Task: estimate the PET-OMat-S (machine-learned potential) result for GeSi2C2Sn [P3m1] (remark: doubtful: it includes the strain energy of another functional's geometry).
Answer: energy of formation 0.1 eV per atom

Task: estimate the r2SCAN+rVV10 result for a two-dimensional structure of SeTaTe (remark: doubtful: it includes the strain energy of another functional's geometry).
Answer: energy of formation -0.6 eV per atom